DFT results

crystal  symmetry  case  theory  remark  result  experimental value
SC16 AlAs  -  neutral point defect v_As, 32-atom simulation cell  r2SCAN meta-GGA  -  largest single-site spin moment (m_max) 0.061 Bohr magnetons  -
MgTiCu2  P4/mmm, #123  -  GGA-PBE  -  formation energy from the elements -0.1 eV/atom  -
β-Ge3N4  -  -  GGA-PBEsol  -  static dielectric constant κ 10  Ge3N4 (phase not stated): static permittivity 6.5 (film)
ZrN  P63/mmc  (10-10) surface, 11.0 Å film  PBE+rVV10L  -  density of states within about 0.2 eV of the Fermi energy 0.410 states/eV per atom  -
InB2Al3P6  Cm, #8  -  rSCAN  -  electron effective mass m* 0.35 m0  -
Ga3As2N  I-4m2  -  GGA-PBEsol  -  computed band-gap energy 0.0 eV  -
VSe2  P-3m1, #164  neutral point defect Va_V, 24-atom simulation cell  PBE+D3(BJ)  -  density of states within about 0.4 eV of the Fermi energy 0.653 states/eV per atom; spin polarisation in the vicinity of the Fermi level 3.64 %; total spin magnetic moment of the cell 2.113 Bohr magnetons; largest single-site spin moment (m_max) 0.531 Bohr magnetons  -
delafossite PdCoO2  R-3m, #166  -  PET-MAD-S 1.6 (machine-learned potential)  -  volume 10 Å^3/atom  -
HfN  P63/mmc, #194  (10-10) surface plane, 10.9 Å thick film  GGA-PBE  -  vacuum work function 3.9 eV  HfN (Fm-3m): work function 3.7 eV
Ga6P5As  P3m1, #156  neutral point defect O_i, 36-atom simulation cell  HSE06 hybrid DFT  -  computed widest DOS gap near the Fermi level EF 1.580 eV; computed HOMO-LUMO gap 1.580 eV  -
HfCoSi  F-43m, #216  (110) surface plane, 6.1 Å thick film  r²SCAN+rVV10  doubtful: it includes the strain energy of another functional's geometry  surface formation energy 2.2 J/m^2  -
TaVO5  Pmm2, #25  point defect N_O (site 3 of 6), x_N = 10%  r2SCAN meta-GGA  doubtful  largest single-site spin moment (m_max) 0.712 Bohr magnetons  -